At the PBEsol level, Si5Ge2CSn2 (Imm2) (at 3 GPa) shows a density of states at the Fermi level of 0.126 states/eV per atom.

According to PBE, Ti2AgCu (P4mm) (+1.5% biaxial strain in the (001) plane, other dimensions held) has a density of states at the Fermi level of 0.638 states/eV per atom, a ⟨vF⟩ of 3.579 10⁵ m/s, a strain energy Es of 5.749 meV atom⁻¹ and a mean in-plane stress σ∥ (positive = tensile) of 3.680 GPa.

At the PBEsol level, PbSiGe₂ (P3m1) (external pressure of 1.5 GPa) shows a density of states at the Fermi level of 0.233 states/eV per atom and a ⟨vF⟩ of 4.781 10⁵ m/s.

At the PBE level, MnPdPtNi (Pmmm) (external pressure of 4 GPa) shows a density of states at the Fermi level of 0.816 states/eV per atom, a ⟨vF⟩ of 3.449 10⁵ m/s, a spin polarisation of the electronic states near the Fermi level of -6.81 % and a maximum site-projected spin moment of 3.606 μB.